Calculated properties

ikunolite (Bi4S3) (R-3m)
functional: Boltzmann equation in r²SCAN+rVV10
remark: without scattering by electrons; metallic, and in good metals electrons carry most of the heat; the lattice part leaves out scattering by electrons, so may be too high
ratio of the largest to the smallest principal lattice thermal conductivity at 300 K in r2SCAN with van der Waals interactions: 4
worst-direction phonon thermal conductivity k_ph at 300 K (Boltzmann transport, r2SCAN): 0.53 W/(m·K)
average κ_L at 300 K (BTE, r2SCAN): 1.58 W/(m·K)

CrIS (Pmmn)
functional: Boltzmann equation in r²SCAN+rVV10
remark: without scattering by spins
ratio of the largest to the smallest principal lattice thermal conductivity at 300 K in r2SCAN with van der Waals interactions: 15.3
worst-direction phonon thermal conductivity k_ph at 300 K (Boltzmann transport, r2SCAN): 0.98 W/(m·K)
average κ_L at 300 K (BTE, r2SCAN): 9.00 W/(m·K)